Computed values

NaBa4Sb3O [I4/mcm] | MACE-MPA-0+D3(BJ) (machine-learned potential) | lowest optical phonon frequency at Γ (imaginary shown as negative): 30.10 cm^-1